Simulation summary

r2SCAN+rVV10 run on NiCo3S4 [I-42m, No. 121] finished: mass per unit volume = 4.49 g/cm³, E_hull (compound itself excluded from the hull) = 50 meV per atom, atomization energy per atom = 4.48 eV/atom, DOS at the Fermi level = 0.39 per eV per atom
r2SCAN+U run on NiGeRuO5 [P-1, No. 2] finished: mass per unit volume = 6.35 g/cm³, E_hull (compound itself excluded from the hull) = 91 meV per atom
r2SCAN run on Cu2Ti2O5 [P-1, No. 2] finished: mass per unit volume = 4.71 g/cm³, E_hull (compound itself excluded from the hull) = 68 meV per atom, atomization energy per atom = 5.81 eV/atom
r2SCAN+rVV10 run on Ti2Ni3Bi3 [P4/mmm, No. 123] finished: mass per unit volume = 9.41 g/cm³, E_hull (compound itself excluded from the hull) = 177 meV per atom, atomization energy per atom = 4.16 eV/atom, DOS at the Fermi level = 0.67 per eV per atom